With rev-vdW-DF2, we obtain for free-standing InSe monolayer with H at the Se site (remark: such values missed their lab check) a (1+/0) charge transition level above the VBM of 0.94 eV, a (1+/0) charge transition level below the CBM of 0.53 eV, a vacuum-aligned ε(+1/0) of -5.22 eV, a (0/1-) charge transition level above the VBM of 1.25 eV, a (0/1-) charge transition level below the CBM of 0.21 eV and a vacuum-aligned ε(0/-1) of -4.91 eV.
With HSEsol, we obtain for Ag incorporated on the Ga sublattice (AgGa) in monoclinic InGaZnO4 (IGZO) in P2/m (with its cations ordered, in its lowest form at each charge) (remark: not checked against measurements) a (0/1-) charge transition level above the VBM of 1.62 eV, a d(ET − EV)/dp, 0/-1 level of 12 meV/GPa and a pressure coefficient of the (0/-1) transition level relative to the conduction band, as depth below the CBM of 11 meV/GPa.
With DD-PBE0 on r2SCAN geometries, we obtain for Co_i in amorphous Al2O3 (mean over cells' lowest sites) (remark: not checked against measurements; a learned potential made the glass) a (2+/1+) charge transition level above the VBM of 5.04 eV and a (1+/1-) charge transition level above the VBM of 5.72 eV.
With DD-r2SCAN, we obtain for N incorporated on the O sublattice complexed with a Ga monovacancy (NO–VGa) in β-gallium oxide (in its lowest form at each charge) (remark: its two charges lie on unlike sites or axes; not checked against measurements) a (4+/3+) charge transition level above the VBM of 2.18 eV, a d(ET − EV)/dp, +4/+3 level of -30 meV/GPa and a pressure coefficient of the (+4/+3) transition level relative to the conduction band, as depth below the CBM of 75 meV/GPa.
With DD-RSH-CAM, we obtain for Zr incorporated on the Li sublattice (ZrLi) in ferroelectric lithium tantalate (remark: less sure for a partly filled d or f shell) a (3+/1+) charge transition level above the VBM of 5.76 eV and a (3+/1+) charge transition level below the CBM of 0.87 eV.
Calculations on Sn incorporated on the Y sublattice (SnY) in YAG (YAG) with DD-RSH-CAM (remark: the host's gap may be too wide; this method missed its lab check) yield a (1+/1-) charge transition level above the VBM of 5.12 eV and a (1+/1-) charge transition level below the CBM of 2.96 eV.
Calculations on Sb incorporated on the Al sublattice (SbAl) in α-alumina in R-3c (net spin 1 μB at charge +1 and 0 μB at charge 0) with r2SCAN meta-GGA (remark: one charge is never the lowest (negative U); this method missed its lab check) yield a (1+/0) charge transition level above the VBM of 3.32 eV and a (1+/0) charge transition level below the CBM of 3.83 eV.
Calculations on free-standing GaTe monolayer with P at the Te site with r2SCAN+rVV10 (remark: such values missed their lab check) yield a (1+/0) charge transition level above the VBM of -0.14 eV, a (1+/0) charge transition level below the CBM of 1.98 eV, a vacuum-aligned ε(+1/0) of -5.67 eV, a (0/1-) charge transition level above the VBM of 0.74 eV, a (0/1-) charge transition level below the CBM of 1.11 eV and a vacuum-aligned ε(0/-1) of -4.80 eV.
Calculations on Y incorporated on the La sublattice (YLa) in hexagonal lanthanum oxide in P-3m1 (in its lowest form at each charge) with DD-r2SCAN (remark: not checked against measurements) yield a (1+/0) charge transition level above the VBM of 0.89 eV, a d(ET − EV)/dp, +1/0 level of -22 meV/GPa and a pressure coefficient of the (+1/0) transition level relative to the conduction band, as depth below the CBM of 25 meV/GPa.
With DD-RSH-CAM, we obtain for Pt incorporated on the Ge sublattice (PtGe) in zinc-blende Ge0.5Si0.5 (remark: spin-orbit coupling matters here, and is left out; less sure for a partly filled d or f shell) a (1+/0) charge transition level above the VBM of 0.12 eV, a (1+/0) charge transition level below the CBM of 0.89 eV, a (0/1-) charge transition level above the VBM of 0.66 eV and a (0/1-) charge transition level below the CBM of 0.35 eV.
With dielectric-dependent range-separated hybrid r2SCAN, we obtain for an adatom of W on free-standing monolayer 2H-WTe2 (remark: the defect holds the carrier little better than the perfect sheet does; the same atoms are lower as another defect; a charge is only barely stable; such values missed their lab check) a (0/1-) charge transition level above the VBM of 1.89 eV, a (0/1-) charge transition level below the CBM of 0.01 eV and a vacuum-aligned ε(0/-1) of -3.31 eV.
With r2SCAN meta-GGA, we obtain for an extra ruthenium atom in H-free silicon oxycarbide glass containing 9% C (mean over cells' lowest sites) (remark: not checked against measurements; the glass is a bond-switching model; inside a band) a (3+/2+) charge transition level above the VBM of -0.36 eV.
With DD-RSH-CAM, we obtain for an interstitial Ni atom (Ni_i) in baddeleyite (zirconia) (remark: a lower state may be missing; less sure for a partly filled d or f shell; this method missed its lab check) a (2+/1+) charge transition level above the VBM of 4.03 eV, a (2+/1+) charge transition level below the CBM of 2.26 eV, a (1+/0) charge transition level above the VBM of 5.73 eV and a (1+/0) charge transition level below the CBM of 0.56 eV.
With dielectric-dependent range-separated hybrid r2SCAN, we obtain for H adatom on free-standing monolayer h-BN (remark: such values missed their lab check) a (1+/0) charge transition level above the VBM of 3.76 eV, a vacuum-aligned ε(+1/0) of -4.08 eV, a (0/1-) charge transition level above the VBM of 4.18 eV and a vacuum-aligned ε(0/-1) of -3.67 eV.
With DD-RSH-CAM, we obtain for an interstitial Co atom (Co_i) in anatase titanium dioxide (remark: a lower state may be missing; less sure for a partly filled d or f shell; an unsure finite-size correction; this method missed its lab check) a (5+/4+) charge transition level above the VBM of 0.35 eV and a (5+/4+) charge transition level below the CBM of 4.31 eV.
With HSE06 hybrid DFT, we obtain for interstitial H in zinc-blende GaP in F-43m a (1+/1-) charge transition level above the VBM of 1.29 eV and a (1+/1-) charge transition level below the CBM of 0.97 eV.
Calculations on Au incorporated on the Ga sublattice (AuGa) in hexagonal gallium nitride with DD-RSH-CAM (remark: spin-orbit coupling matters here, and is left out; less sure for a partly filled d or f shell) yield a (1+/0) charge transition level above the VBM of 1.25 eV, a (1+/0) charge transition level below the CBM of 2.39 eV, a (0/1-) charge transition level above the VBM of 1.92 eV, a (0/1-) charge transition level below the CBM of 1.71 eV, a (1-/2-) charge transition level above the VBM of 2.56 eV and a (1-/2-) charge transition level below the CBM of 1.07 eV.
Calculations on N on O's site in Cu2O in Pn-3m (in its lowest form at each charge) with r2SCAN meta-GGA (remark: not checked against measurements) yield a (0/1-) charge transition level above the VBM of 0.25 eV, a d(ET − EV)/dp, 0/-1 level of -3 meV/GPa and a pressure coefficient of the (0/-1) transition level relative to the conduction band, as depth below the CBM of 21 meV/GPa.
Calculations on an interstitial Ni atom (Ni_i) in 4H-silicon carbide (net spin 1 μB at charge +1 and 0 μB at charge 0) with HSE06 hybrid DFT yield a (1+/0) charge transition level above the VBM of 0.70 eV and a (1+/0) charge transition level below the CBM of 2.44 eV.
Calculations on Mo-substitutional Zn in freestanding ML 2H-MoSe2 with dielectric-dependent range-separated hybrid r2SCAN (remark: such values missed their lab check) yield a (1+/0) charge transition level above the VBM of 0.39 eV, a (1+/0) charge transition level below the CBM of 2.05 eV, a vacuum-aligned ε(+1/0) of -5.60 eV, a (0/1-) charge transition level above the VBM of 1.15 eV, a (0/1-) charge transition level below the CBM of 1.29 eV and a vacuum-aligned ε(0/-1) of -4.84 eV.
With HISS, we obtain for N incorporated on the O sublattice (NO) in baddeleyite-type hafnium oxide (on the O site with 3 Hf neighbours at a mean 2.08 Å, net spin 1 μB at charge +4 and 0 μB at charge +3, in a metastable form at charge +4) (remark: it has rearranged away from the named sites; one charge is never the lowest (negative U); this method missed its lab check) a (4+/3+) charge transition level above the VBM of 1.69 eV and a (4+/3+) charge transition level below the CBM of 4.89 eV.
With DD-RSH-CAM, we obtain for an interstitial Mo atom (Mo_i) in monoclinic ordered In0.125Al0.875N in Cm (an ordered alloy) (remark: a lower state may be missing; less sure for a partly filled d or f shell; this method missed its lab check) a (4+/3+) charge transition level above the VBM of 0.90 eV, a (4+/3+) charge transition level below the CBM of 4.33 eV, a (3+/2+) charge transition level above the VBM of 2.33 eV, a (3+/2+) charge transition level below the CBM of 2.89 eV, a (2+/1+) charge transition level above the VBM of 3.24 eV and a (2+/1+) charge transition level below the CBM of 1.99 eV.
With DD-r2SCAN, we obtain for the N self-interstitial (N_i) in beta-silicon nitride (net spin 0 μB at charge -1 and 1 μB at charge -2, in a metastable form at charge -1) (remark: one charge is never the lowest (negative U)) a (1-/2-) charge transition level above the VBM of 4.73 eV and a (1-/2-) charge transition level below the CBM of 2.22 eV.
With DD-RSH-CAM, we obtain for Na incorporated on the Si sublattice (NaSi) in sinoite (disilicon dinitride oxide) (remark: the host's gap may be too wide) a (1-/2-) charge transition level above the VBM of 3.66 eV, a (1-/2-) charge transition level below the CBM of 4.45 eV, a (2-/3-) charge transition level above the VBM of 4.09 eV and a (2-/3-) charge transition level below the CBM of 4.02 eV.